First-principles data

According to r2SCAN molecular dynamics, the recoil ejection of Mo from the surface of H-modified Mo(110) (1.2 H nm⁻² added to the bare surface) (Mo launched straight out along the surface normal, E_recoil = 7.981 eV, 10×Mo-Mo + 1×Mo-H bonds, 1.11 Å under the highest atom, A = 0.84 nm², T = 0 K, one run) has a rise of the Mo (at 13.99 fs) of 0.55 Å, a rise of the Mo (at 27.19 fs) of 1.02 Å, a rise of the Mo (at 42.59 fs) of 1.52 Å, a rise of the Mo (at 60.19 fs) of 2.02 Å, a rise of the Mo (at 79.99 fs) of 2.51 Å and a rise of the Mo (at 106.39 fs) of 3.04 Å.